1. monoclinic rubidium orthoborate (Rb3BO3) [P21/c, monoclinic], (100) surface plane: r²SCAN semi-local DFT electron affinity (EA) -0.75 eV, semilocal IP 2.45 eV
2. wurtzite CdTe [P63mc], (10-10) surface: r2SCAN+rVV10 semi-local DFT electron affinity (EA) 4.32 eV, semilocal IP 5.54 eV; vs measured: CdTe (F-43m): electron affinity = 4.5 eV (300 K), ionisation energy = 5.8 eV
3. orthorhombic ordered Ba0.75Ca0.25O [Amm2, orthorhombic], (100) surface plane: r²SCAN (remark: from the mean of two faces 0.8 eV apart; the crystal distorts in a learned potential) semi-local DFT electron affinity (EA) 0.32 eV, semilocal IP 3.10 eV
4. rhombohedral BiLa3O6 [R-3, rhombohedral], (0001) surface plane: r²SCAN semi-local DFT electron affinity (EA) 0.62 eV, semilocal IP 3.74 eV
5. monazite-type terbium orthophosphate, (011) surface plane: r2SCAN+rVV10 (remark: 4f levels left out) semi-local DFT electron affinity (EA) 1.17 eV, semilocal IP 7.77 eV
6. tetragonal In3AgP2Se2 [P-4m2, tetragonal], (001) surface plane: r2SCAN+rVV10 semi-local DFT electron affinity (EA) 4.66 eV, semilocal IP 5.21 eV
7. WSeS [P-3m1], (0001) surface: r2SCAN+rVV10 (remark: about 0.7 eV less on a face of like energy) semi-local DFT electron affinity (EA) 4.46 eV, semilocal IP 5.20 eV
8. Zn3WO6 [R3], (10-10) surface: r2SCAN+rVV10 (remark: a learned potential puts a cut that couldn't be used 0.46 J/m² lower) semi-local DFT electron affinity (EA) 3.27 eV, semilocal IP 6.19 eV